DFT results

bare Cu(100), one impact of a neutral 25 eV Ar atom, incident along the normal, on a line that passes 0.95 Å from Cu at the top and 1.75 Å from Cu at the top, slab at 0 K, at the moment of the greatest force on the projectile / r²SCAN (remark: not checked against measurements; one trajectory, not a mean) / potential energy (relative to the slab at rest and the projectile far away): 11.96 eV
bare Si(100), with buckled dimers (p(2×2)), one impact of a neutral 25 eV Ar atom, incident at 75° from the normal, on a line that passes 0.90 Å from Si at the top and 1.96 Å from Si 0.7 Å below the top, slab at 0 K, at the moment of the greatest force on the projectile / r2SCAN+rVV10 on r2SCAN geometries (remark: not checked against measurements; one trajectory, not a mean) / potential energy (relative to the slab at rest and the projectile far away): 4.40 eV